First-principles data

Task: estimate the HISS result for TiIrCoAl in P4mm.
Answer: density of electronic states g(E) within roughly 0.4 eV on either side of the Fermi level 0.275 states/eV per atom

Task: estimate the PBEsol+SOC result for a neutral Yb vacancy in cubic Laves phase YbFe2 in Fd-3m (24-atom cell) (remark: doubtful).
Answer: density of electronic states g(E) within roughly 0.4 eV on either side of the Fermi level 1.293 states/eV per atom